Simulation summary

r2SCAN+rVV10 on rescaled r2SCAN geometries gives argon hopping between interstitial positions in Ru in P6_3/mmc, hexagonal (remark: not checked against measurements; the small cell strains the interstitial, raising its energy; the small cell strains the saddle, raising its energy) an E_m in the (001) plane (w/o ZPE) of 0.92 eV and an energy barrier to diffusion parallel to the (001) plane with zero-point vibrational energy from r2SCAN of 0.90 eV. PBEsol on rescaled r2SCAN geometries gives boron hopping between interstitial positions in WC in P-6m2, hexagonal (pathway passes through substitutional B on the C site, with the C atom kicked out) (remark: not checked against measurements; a lower path may have been missed) an E_m in the (001) plane (w/o ZPE) of 4.35 eV and an energy barrier to diffusion parallel to the (001) plane with zero-point vibrational energy from r2SCAN of 4.31 eV.